We ran HSE06 hybrid DFT on Ti4SrBa5O14 [Amm2] and found that its mass density is 5.914 g cm⁻³, its nearest-neighbor distance averaged over all atoms is 2.155 angstrom, its lattice parameter a is 5.623 angstrom, its lattice constant b is 5.623 angstrom, its unit-cell edge length c is 21.13 angstrom and its average distance from Sr to its 9 nearest neighbors is 2.732 angstrom.

When Ga3Pt2La2Ge3 [C2] is calculated with r2SCAN meta-GGA, the mass density is 9.054 g cm⁻³, the nearest-neighbor distance averaged over all atoms is 2.637 angstrom, the lattice parameter a is 6.295 angstrom, the lattice constant b is 10.13 angstrom, the unit-cell edge length c is 6.298 angstrom and the β angle of the conventional unit cell is 90.38 degrees.